{"compound": "ZrSc2N2", "space_group": "R-3m, rhombohedral", "system": "(11-20) surface plane, thickness t = 8.0 Å", "method": "r2SCAN", "mean NN distance [angstrom]": 2.120, "vertical distance between the film's topmost and bottommost nuclei [angstrom]": 6.489, "shortest nearest-neighbor distance [angstrom]": 2.019}
{"compound": "CuPdHf4", "space_group": "P4/mmm, tetragonal", "system": "(110) surface plane, thickness t = 4.5 Å", "method": "r2SCAN", "mean NN distance [angstrom]": 2.627, "vertical distance between the film's topmost and bottommost nuclei [angstrom]": 2.144, "shortest nearest-neighbor distance [angstrom]": 2.561}
{"compound": "scandium niobate (ScNbO4)", "space_group": "C2/c, monoclinic", "system": "(010) surface plane, thickness t = 5.2 Å", "method": "HSE06", "mean NN distance [angstrom]": 1.882, "vertical distance between the film's topmost and bottommost nuclei [angstrom]": 4.363, "shortest nearest-neighbor distance [angstrom]": 1.841}
{"compound": "CaMgSc2Zn4", "space_group": "R-3m", "system": "(10-10) surface, 5.4 Å film", "method": "r2SCAN", "mean NN distance [angstrom]": 2.750, "vertical distance between the film's topmost and bottommost nuclei [angstrom]": 5.374, "shortest nearest-neighbor distance [angstrom]": 2.563}
{"compound": "ordered AgCl0.5Br0.5", "space_group": "Fmm2, orthorhombic", "system": "(100) surface plane, thickness t = 5.6 Å", "method": "HSE06", "mean NN distance [angstrom]": 2.571, "vertical distance between the film's topmost and bottommost nuclei [angstrom]": 3.891, "shortest nearest-neighbor distance [angstrom]": 2.450}
{"compound": "Mn3Co4Ga", "space_group": "I4/mmm", "system": "(100) surface, 6.0 Å film", "method": "r2SCAN", "mean NN distance [angstrom]": 2.435, "vertical distance between the film's topmost and bottommost nuclei [angstrom]": 4.193, "shortest nearest-neighbor distance [angstrom]": 2.409}
{"compound": "Ti2As", "system": "film, in (001) orientation,, ca. 14 Å thick, outermost titanium exchanged for niobium", "method": "PBEsol", "mean NN distance [angstrom]": 2.586, "vertical distance between the top and bottom atoms [angstrom]": 11.59, "nearest-neighbour distance from a substitution site to the rest of the slab [angstrom]": 2.584}
{"compound": "AlMg2Ca3", "system": "film, in (110) orientation,, ca. 11 Å thick, outermost calcium exchanged for lanthanum", "method": "PBEsol", "mean NN distance [angstrom]": 3.229, "vertical distance between the top and bottom atoms [angstrom]": 8.283, "nearest-neighbour distance from a substitution site to the rest of the slab [angstrom]": 3.167}
{"compound": "TaCaN2", "space_group": "R-3m, rhombohedral", "system": "(11-20) surface plane, thickness t = 9.4 Å", "method": "r2SCAN", "mean NN distance [angstrom]": 2.127, "vertical distance between the film's topmost and bottommost nuclei [angstrom]": 8.416, "shortest nearest-neighbor distance [angstrom]": 1.999}
{"compound": "Au2ScMgSi2", "space_group": "P-6m2, hexagonal", "system": "(11-20) surface plane, thickness t = 4.2 Å", "method": "r2SCAN", "mean NN distance [angstrom]": 2.590, "vertical distance between the film's topmost and bottommost nuclei [angstrom]": 2.283, "shortest nearest-neighbor distance [angstrom]": 2.496}
{"compound": "Au2BaSiSe4", "space_group": "I222, orthorhombic", "system": "(001) surface plane, thickness t = 12.4 Å", "method": "HSE06", "mean NN distance [angstrom]": 2.466, "vertical distance between the film's topmost and bottommost nuclei [angstrom]": 11.37, "shortest nearest-neighbor distance [angstrom]": 2.293}
{"compound": "Bi3SbS2Te4", "space_group": "Pm", "system": "sheet, 2 layers", "method": "HSE06+D3", "mean NN distance [angstrom]": 2.886, "vertical distance between the top and bottom atoms [angstrom]": 17.86, "mean interlayer distance [angstrom]": 10.27}
{"compound": "IrCuS2", "space_group": "P2/m, monoclinic", "system": "(100) surface plane, thickness t = 11.8 Å", "method": "HSE06", "mean NN distance [angstrom]": 2.317, "vertical distance between the film's topmost and bottommost nuclei [angstrom]": 10.97, "shortest nearest-neighbor distance [angstrom]": 2.195}
{"compound": "BiPd3", "space_group": "Pmma, orthorhombic", "system": "(100) surface plane, thickness t = 11.7 Å", "method": "r2SCAN", "mean NN distance [angstrom]": 2.818, "vertical distance between the film's topmost and bottommost nuclei [angstrom]": 9.536, "shortest nearest-neighbor distance [angstrom]": 2.788}
{"compound": "Y6In2N", "space_group": "Fm-3m", "system": "(111) surface, 16.6 Å film", "method": "r2SCAN", "mean NN distance [angstrom]": 2.603, "vertical distance between the film's topmost and bottommost nuclei [angstrom]": 14.15, "shortest nearest-neighbor distance [angstrom]": 2.348}
{"compound": "Co3Ti2Si", "space_group": "P63/mmc, hexagonal", "system": "(10-10) surface plane, thickness t = 12.4 Å", "method": "r2SCAN", "mean NN distance [angstrom]": 2.402, "vertical distance between the film's topmost and bottommost nuclei [angstrom]": 11.20, "shortest nearest-neighbor distance [angstrom]": 2.268}
{"compound": "NbPt", "space_group": "Pmma", "system": "(100) surface, 4.6 Å film", "method": "r2SCAN", "mean NN distance [angstrom]": 2.673, "vertical distance between the film's topmost and bottommost nuclei [angstrom]": 2.683, "shortest nearest-neighbor distance [angstrom]": 2.673}
{"compound": "ordered Cd0.2Hg0.4Zn0.4Se", "space_group": "Imm2, orthorhombic", "system": "(010) surface plane, thickness t = 6.3 Å", "method": "HSE06", "mean NN distance [angstrom]": 2.527, "vertical distance between the film's topmost and bottommost nuclei [angstrom]": 4.676, "shortest nearest-neighbor distance [angstrom]": 2.432}
{"compound": "Pt", "space_group": "Fm-3m", "system": "(311) surface, 4.7 Å film", "method": "r2SCAN", "mean NN distance [angstrom]": 2.518, "vertical distance between the film's topmost and bottommost nuclei [angstrom]": 2.814, "shortest nearest-neighbor distance [angstrom]": 2.518}
{"compound": "In5Au3Sb", "space_group": "Imm2, orthorhombic", "system": "(010) surface plane, thickness t = 13.9 Å", "method": "r2SCAN", "mean NN distance [angstrom]": 2.841, "vertical distance between the film's topmost and bottommost nuclei [angstrom]": 12.29, "shortest nearest-neighbor distance [angstrom]": 2.782}
{"compound": "IrScY", "space_group": "Pnma, orthorhombic", "system": "(001) surface plane, thickness t = 17.1 Å", "method": "r2SCAN", "mean NN distance [angstrom]": 2.710, "vertical distance between the film's topmost and bottommost nuclei [angstrom]": 16.19, "shortest nearest-neighbor distance [angstrom]": 2.611}
{"compound": "Y4CoAg", "space_group": "C2/c", "system": "(100) surface, 4.1 Å film", "method": "PBEsol", "mean NN distance [angstrom]": 2.643, "vertical distance between the film's topmost and bottommost nuclei [angstrom]": 2.806, "shortest nearest-neighbor distance [angstrom]": 2.520}
{"compound": "Ni4ScAs2", "space_group": "P42/mnm, tetragonal", "system": "(001) surface plane, thickness t = 7.4 Å", "method": "r2SCAN", "mean NN distance [angstrom]": 2.370, "vertical distance between the film's topmost and bottommost nuclei [angstrom]": 5.913, "shortest nearest-neighbor distance [angstrom]": 2.278}
{"compound": "CuMgBaAs2", "space_group": "I-4m2, tetragonal", "system": "(100) surface plane, thickness t = 6.3 Å", "method": "r2SCAN", "mean NN distance [angstrom]": 2.625, "vertical distance between the film's topmost and bottommost nuclei [angstrom]": 4.903, "shortest nearest-neighbor distance [angstrom]": 2.335}
{"compound": "Cr2ReO6", "space_group": "P42/mnm, tetragonal", "system": "(100) surface plane, thickness t = 9.0 Å", "method": "r2SCAN", "mean NN distance [angstrom]": 1.873, "vertical distance between the film's topmost and bottommost nuclei [angstrom]": 8.692, "shortest nearest-neighbor distance [angstrom]": 1.782}
{"compound": "Ba3GeO", "space_group": "Pnma", "system": "(001) surface, 11.2 Å film", "method": "HSE06", "mean NN distance [angstrom]": 2.790, "vertical distance between the film's topmost and bottommost nuclei [angstrom]": 10.31, "shortest nearest-neighbor distance [angstrom]": 2.499}
{"compound": "GaZnMn2", "space_group": "Fm-3m, cubic", "system": "(110) surface plane, thickness t = 8.3 Å", "method": "r2SCAN", "mean NN distance [angstrom]": 2.658, "vertical distance between the film's topmost and bottommost nuclei [angstrom]": 7.033, "shortest nearest-neighbor distance [angstrom]": 2.652}
{"compound": "Sb2STe2", "space_group": "R-3m", "system": "sheet, 2 layers", "method": "HSE06+D3", "mean NN distance [angstrom]": 2.920, "vertical distance between the top and bottom atoms [angstrom]": 16.77, "mean interlayer distance [angstrom]": 9.984}
{"compound": "Ba4Mg5Y", "space_group": "P4/mmm", "system": "(110) surface, 11.6 Å film", "method": "r2SCAN", "mean NN distance [angstrom]": 3.471, "vertical distance between the film's topmost and bottommost nuclei [angstrom]": 9.703, "shortest nearest-neighbor distance [angstrom]": 3.116}
{"compound": "BiPtSe", "space_group": "P213, cubic", "system": "(001) surface plane, thickness t = 9.7 Å", "method": "r2SCAN", "mean NN distance [angstrom]": 2.615, "vertical distance between the film's topmost and bottommost nuclei [angstrom]": 8.214, "shortest nearest-neighbor distance [angstrom]": 2.521}
{"compound": "silver thioarsenate (Ag3AsS4)", "space_group": "Pmn21, orthorhombic", "system": "(100) surface plane, thickness t = 15.5 Å", "method": "HSE06", "mean NN distance [angstrom]": 2.306, "vertical distance between the film's topmost and bottommost nuclei [angstrom]": 15.55, "shortest nearest-neighbor distance [angstrom]": 2.144}
{"compound": "AlGa2Pt2", "space_group": "P-3m1, trigonal", "system": "(11-20) surface plane, thickness t = 12.7 Å", "method": "r2SCAN", "mean NN distance [angstrom]": 2.516, "vertical distance between the film's topmost and bottommost nuclei [angstrom]": 10.76, "shortest nearest-neighbor distance [angstrom]": 2.494}